Simulation summary

Ti5Ag3Ga2 (P3m1) / PET-OMat-S (machine-learned potential) / incompressibility: 99 GPa